Crystal  Case  Functional  Remark  Initial-state O 1s core-level shift (CLS) from the mean O binding energy in the defect-free film [eV]  Initial-state O 1s core-level shift (CLS) from the same atom's binding energy in the pristine structure [eV]
low-density amorphous InGaZnO4 (5.24 g/cm³)  O atom (bonded to 1 In, 1 Ga and 1 Zn; to 1 In and 2 Ga without the defect; 1.82 Å from the defect) at an O vacancy (charge +2; the missing O was bonded to 1 Ga and 2 Zn; nearest metals Zn at 1.9 Å, Zn at 2.0 Å, Ga at 2.2 Å, Zn at 3.3 Å and Ga at 3.5 Å)  r2SCAN  not checked against measurements; a learned potential made the glass; without the cell's charged background, about 0.2 eV higher per unit of positive charge; with the core hole its sign may differ  -0.37  0.20